First-principles data

PBE+D3(BJ) run on GaSeTeTl (space group #164), two-dimensional structure, layer count 3 finished: density of states N(E) averaged over approximately EF ± 0.2 eV = 0.129 states/eV per atom
LDA (VWN) run on β-elemental tin finished: density of states N(E) averaged over approximately EF ± 0.2 eV = 0.476 states/eV per atom, Fermi-surface average of vF = 12.74 10⁵ m/s
r²SCAN run on CoIr₂ (001) (space group #15), 10.8 Å thin film finished: density of states N(E) averaged over approximately EF ± 0.2 eV = 1.129 states/eV per atom, spin polarization near the Fermi level = -13.18 %, largest local magnetic moment (spin contribution) = 1.944 μ_B
LDA run on black arsenic, two-dimensional structure, layer count 3 finished: density of states N(E) averaged over approximately EF ± 0.2 eV = 0.070 states/eV per atom